| Compound | Space group | Case | Theory | Remark | Isotropic ¹⁷⁷Hf hyperfine coupling a [MHz] | Axial ¹⁷⁷Hf hyperfine coupling b (A∥ = a + 2b) [MHz] |
|---|---|---|---|---|---|---|
| o-hafnium oxide | Pca21 | W-on-Hf substitution (W_Hf), charge -3, spin 1/2, about C1 symmetry, nucleus: Hf with 8 O at 2.03 to 2.86 Å, 3.7 Å from the atom with the most spin | DD-PBE0 on HSE06 geometries | hardly checked against measurements for such a metal; the electron may be partly the host's own; the isotropic part lacks core polarization | 17.1 | 0.72 |
| HZO | Pc | complex formed by a W-on-Hf substitution and an Y-on-Hf substitution (W_Hf–Y_Hf), polar orthorhombic phase, Hf and Zr in alternate (001) planes, charge 0, spin 1/2, about C1 symmetry, nucleus: Hf with 7 O at 2.08 to 2.22 Å, 3.75 Å from the atom with the most spin | HSE06 | hardly checked against measurements for such a metal; the isotropic part lacks core polarization | 1.62 | 0.25 |